DFT results

GdIn7Se19S (P21) | r²SCAN+rVV10 | bulk modulus: 17 GPa
NbHf₂O₂N₃ (Cmcm), Al on the Hf site | the study of a defect (r²SCAN, against HSE06's band edges) | defect's formation energy in mid-gap, under the growth that favours it: 2.09 eV
SnThSe₃ (Cmcm) | HSE06 | calculated band gap: 0.84 eV
thorium molybdate (ThMo₂O₈) (P2₁2₁2₁), (011)-oriented surface | r2SCAN | surface energy: 0.56 J/m²
RuZr₂LaSb (P4/nmm), (001)-oriented surface | r2SCAN | surface energy: 0.64 J/m²
calcium borophosphate (CaBPO₅) (P3₁21) | r²SCAN+U ΔSCF, scaled to measurement | estimated energy of Ce³⁺'s lowest 4f-5d absorption: 4.30 eV
Cu₃LaSe₃ (Pnma) | HSE06+D3 | volume: 18.8 Å³ per atom
MnGaGe (P4/nmm) | r2SCAN | formation energy: -0.12 eV per atom